When La2Pd6Ge (C2/m) is calculated with DFT (r2SCAN), the incompressibility is 122 GPa.

When hexagonal cobalt aluminum germanide (CoAl6Ge2) (P-62m) is calculated with DFT (r2SCAN), the absolute value of eQV_zz/h at the germanium nucleus is 16.0 MHz and the highest pure quadrupole resonance frequency of germanium is 2.67 MHz.

We ran r2SCAN+rVV10 on tetragonal SrCuTe2Se4 (I-42m) and found that its bulk resistivity times mean free path along the axis where the product is largest is 49.6 ×10⁻¹⁶ Ω m².

When Sr3PdAs2 (Pnma) is calculated with r2SCAN+rVV10 shifted to the HSE06 gap, the refractive index in the long-wavelength limit is 3.31, the optical dielectric constant is 10.9, the index of refraction at 589 nm is 3.59, the long-wavelength birefringence is 0.321, the birefringence at a wavelength of 589 nm is 0.291 and the photon energy at which the direct absorption coefficient reaches 1 μm⁻¹ is 0.60 eV.

When tetragonal intermetallic LaNi2Ga2 (I4/mmm) is calculated with DFT (r2SCAN), the real part of the dielectric constant at a wavelength of 633 nm is -3.4 and the imaginary part of the relative permittivity at 633 nm is 11.

When trigonal C6H15NO4 (P-3) is calculated with r2SCAN+rVV10, the C11 is 36.3 GPa, the C12 is 10.4 GPa, the C13 is 9.0 GPa, the C33 is 32.8 GPa, the C44 is 9.9 GPa and the C14 is -2.1 GPa.

We ran r2SCAN+rVV10 on C23H28NO3P (P1) and found that its V_zz at the P nucleus is -6.58 ×10²¹ V/m², its η of the EFG at P is 0.23, its V_zz at the N nucleus is -10.5 ×10²¹ V/m², its η of the EFG at N is 0.24, its absolute value of eQV_zz/h at the nitrogen nucleus is 5.18 MHz and its highest pure quadrupole resonance frequency of nitrogen is 4.20 MHz.

When tetragonal intermetallic TiPt9Cu2 (P4/mmm) is calculated with DFT (r2SCAN), the V/N is 14.6 Å³/atom.

When Ba6Ga5O (R-3c) is calculated with DFT (r2SCAN), the shortest Ga–Ga distance is 2.72 Å and the nearest-neighbour Ba–O distance is 2.76 Å.

We ran r2SCAN+U on triclinic V4O7F5 (P1) and found that its spacing between the uppermost valence band and the next one of like spin is 1.08 eV.

When Y6WO12 (R-3) is calculated with hybrid DFT (HSE06), the calculated direct gap E_g^dir is 4.63 eV, the calculated SOC-corrected band gap is 4.47 eV and the calculated lowest direct energy gap with spin–orbit effects is 4.53 eV.

When orthorhombic intermetallic Cu2AgGa2 (Cmmm) is calculated with DFT (r2SCAN), the R at λ = 450 nm is 66 %, the R at λ = 550 nm is 67 %, the R at λ = 633 nm is 71 % and the R at λ = 650 nm is 72 %.

We ran r2SCAN+U on trigonal rubidium magnesium manganese fluoride (Rb3MgMn2F9) (P-3m1) and found that its energy above hull (E_hull) is 0.0 meV per atom and its ρ_calc is 4.26 g/cm3.

We ran r2SCAN+rVV10 on triclinic C8H14N4O (P-1) and found that its energy above hull (E_hull) is 202 meV per atom, its crystal binding energy relative to isolated atoms is 4.45 eV atom⁻¹ and its ρ_calc is 1.34 g/cm3.

We ran DFT (r2SCAN) on Sr2GaGe (Amm2) and found that its V_zz at the Ga nucleus is -2.60 ×10²¹ V/m², its η of the EFG at Ga is 0.19, its absolute value of eQV_zz/h at the gallium nucleus is 10.7 MHz, its highest pure quadrupole resonance frequency of gallium is 5.41 MHz, its V_zz at the Ge nucleus is -4.86 ×10²¹ V/m² and its η of the EFG at Ge is 0.89.

When Ba2MgAu3In4 (P-4m2) is calculated with DFT (r2SCAN), the plasma energy ħω_p is 4.56 eV, the root mean square (RMS) electron velocity on the Fermi surface is 6.26 ×10⁵ m/s, the ρ·λ is 15.4 ×10⁻¹⁶ Ω m², the ħω_p,min is 3.87 eV, the plasma frequency along the direction where it is highest is 4.86 eV and the resistivity–mean free path product along the best axis is 12.7 ×10⁻¹⁶ Ω m².

When trigonal yttrium bismuth antimonide (Y3Bi2Sb) (P-3m1) is calculated with hybrid DFT (HSE06), the calculated SOC-corrected band gap is 0.00 eV.

We ran DFT (r2SCAN) on rhombohedral strontium hafnium arsenide (SrHfAs2) (R-3m) and found that its incompressibility is 74 GPa.

When tetragonal titanium nickel antimonide (TiNi15Sb4) (P4/mmm) is calculated with DFT (r2SCAN), the V/N is 12.3 Å³/atom.

When monoclinic disilver dimolybdate (P21/c) is calculated with DFT (r2SCAN), the electron effective mass along the b axis is 4.8 m_e, the effective electron mass at 8° to the a direction is 6.0 m_e and the electron m* at 8° relative to the a–b plane normal is 18 m_e.

When orthorhombic intermetallic LaYPdAg (Amm2) is calculated with DFT (r2SCAN), the partial DOS of La 5d states at E_F per eV and La atom is 1.00, the partial DOS of La 4f states at E_F per eV and La atom is 0.10, the partial DOS of Y 4d states at E_F per eV and Y atom is 0.83, the partial DOS of Pd 4d states at E_F per eV and Pd atom is 0.11 and the partial DOS of Ag 4d states at E_F per eV and Ag atom is 0.044.

We ran DFT (r2SCAN) on tetragonal intermetallic La2MgAg (P4/mmm) and found that its La magnetic moment is 0.12 μ_B.

When tetragonal lanthanum cobalt copper arsenide (La2Co3CuAs4) (P-4m2) is calculated with DFT (r2SCAN), the occupied Cu 3d band center relative to the Fermi level is -3.45 eV, the n(As 4s) per atom summed over filled states is 1.5, the occupied As 4s band center relative to the Fermi level is -11.65 eV, the n(As 4p) per atom summed over filled states is 3.7 and the occupied As 4p band center relative to the Fermi level is -3.98 eV.

We ran DFT (r2SCAN) on the 119Sn Mössbauer spectrum of orthorhombic intermetallic MgIn2Sn3 (Cmmm) and found that its average isomer shift relative to CaSnO3 or SnO2 is 2.53 mm/s.